Calculations on rhombohedral In₄NP₃ (112̄0) (R3m) (4.1 Å thick) with DFT-r2SCAN yield a conduction band minimum below the vacuum level of 3.8 eV.
With DFT-PBEsol, we obtain for the (010) surface of SrSiN2 (P21/c) (3.6 Å film) a conduction band minimum below the vacuum level of 1.7 eV.
With r²SCAN+rVV10, we obtain for a sheet of NbOBrI (C2) (2 layers) a conduction band minimum below the vacuum level of 4.5 eV.
Calculations on rhombohedral InAlP₂ (112̄0) (R3m) (6.0 Å thick) with DFT (LDA) yield a conduction band minimum below the vacuum level of 5.1 eV.
With DFT-PBEsol, we obtain for trigonal SrZn₂Sb₂ (112̄0) (P3̄m1) (4.5 Å thick) a conduction band minimum below the vacuum level of 3.1 eV.
With PBE+D3, we obtain for orthorhombic In₂AlAs₂Sb (100) (Imm2) (8.7 Å thick) a conduction band minimum below the vacuum level of 3.9 eV.
With DFT-PBE, we obtain for the (11-20) surface of wurtzite CuCl (P63mc) (7.7 Å film) a conduction band minimum below the vacuum level of 3.7 eV.
With PBEsol+D3(BJ), we obtain for a freestanding sheet of hexagonal Al₂SeS (P6₃mc) (2 layers thick) (remark: doubtful) a conduction band minimum below the vacuum level of 4.3 eV.
Calculations on rhombohedral Hg₅S₃Se₂ (112̄0) (R3m) (6.4 Å thick) with DFT-PBEsol yield a conduction band minimum below the vacuum level of 4.6 eV.
With MS2, we obtain for the (11-20) surface of Ga3P2As (P3m1) (3.9 Å film) a conduction band minimum below the vacuum level of 3.7 eV.
Calculations on a sheet of ZrSnS2Se2 (Pm) (2 layers) with DFT-HSE06 (remark: doubtful) yield a conduction band minimum below the vacuum level of 6.3 eV.
Calculations on a freestanding sheet of orthorhombic WMoTe₄ (Pmmn) (2 layers thick) with DFT-HSE06 yield a conduction band minimum below the vacuum level of 3.6 eV.
With DFT-HSE06, we obtain for a freestanding sheet of monoclinic BiSb₃Te₆ (Pm) (1 monolayer) a conduction band minimum below the vacuum level of 4.1 eV.
With DFT-r2SCAN, we obtain for chalcopyrite AgGaS₂ (110) (I4̄2d) (6.0 Å thick) a conduction band minimum below the vacuum level of 3.8 eV.
With DFT-PBE, we obtain for tetragonal RhO₂ (001) (P4₂/mnm) (6.2 Å thick) a conduction band minimum below the vacuum level of 5.4 eV.
With DFT-HSE06, we obtain for a freestanding sheet of rhombohedral CdCl₂ (R3̄m) (4 layers thick) a conduction band minimum below the vacuum level of 4.0 eV.
With DFT-HSE06, we obtain for a freestanding sheet of rucklidgeite (PbBi₂Te₄) (2 layers thick) a conduction band minimum below the vacuum level of 4.3 eV.
As measured, GaN (wurtzite, P63mc) has an electron affinity of 4.2 eV. With PBE0@PBE, we obtain for zinc-blende GaN (110) (F4̄3m) (8.0 Å thick) a conduction band minimum below the vacuum level of 3.7 eV.
Calculations on the (101) surface of Hf2N2O (I4/mmm) (11.2 Å film) with WC yield a conduction band minimum below the vacuum level of 2.9 eV.
With PBE+D3, we obtain for monoclinic GeSiO₄ (010) (Pc) (15.3 Å thick) a conduction band minimum below the vacuum level of 5.2 eV.
As measured, MgO (Fm-3m) has an electron affinity of 1 eV. With DFT-PBE, we obtain for the (10-10) surface of wurtzite MgO (P63mc) (11.4 Å film) a conduction band minimum below the vacuum level of 2.5 eV.
Calculations on a neutral vacant sulfur site (site 3 of 3) in a sheet of SnPt₂S₃Se₃ (supercell of 27 atoms) with DFT-PBE (remark: doubtful) yield a conduction band minimum below the vacuum level of 4.4 eV.
With DFT-PBE, we obtain for monoclinic Ca₄CTeI₂ (010) (C2/m) (6.2 Å thick) a conduction band minimum below the vacuum level of 2.9 eV.
Calculations on the (110) surface of TiSnS4 (Imma) (7.6 Å film) with DFT-r2SCAN yield a conduction band minimum below the vacuum level of 5.6 eV.
With SCAN, we obtain for a sheet of ZrSSe (P3m1) (3 layers) (remark: doubtful) a conduction band minimum below the vacuum level of 5.2 eV.
With DFT (LDA), we obtain for a sheet of Hf2ZrSe6 (R-3) (2 layers) a conduction band minimum below the vacuum level of 5.4 eV.
Calculations on zinc-blende SiC (110) (9.3-Å-thick slab passivated with hydrogen) with HSE06@PBE yield a conduction band minimum below the vacuum level of 2.7 eV.
Calculations on orthorhombic Y₂Sc₃N₅ (010) (Immm) (4.6 Å thick) with DFT-PBEsol yield a conduction band minimum below the vacuum level of 2.7 eV.
Calculations on tetragonal In₂GaP₃ (100) (I4̄m2) (8.1 Å thick) with DFT-PBEsol yield a conduction band minimum below the vacuum level of 4.1 eV.
With PW91, we obtain for beta-Zn₂V₂O₇ (110) (C2/m) (15.1 Å thick) a conduction band minimum below the vacuum level of 5.0 eV.
With DFT-PBE, we obtain for orthorhombic GaAl₂NAs₂ (100) (Imm2) (5.7 Å thick) a conduction band minimum below the vacuum level of 4.6 eV.
Experimentally, SnO2 (P42/mnm) has an electron affinity of 4.8 eV. With PBE0@PBE, we obtain for tetragonal rutile SnO₂ (001) (8.0 Å thick) a conduction band minimum below the vacuum level of 5.4 eV.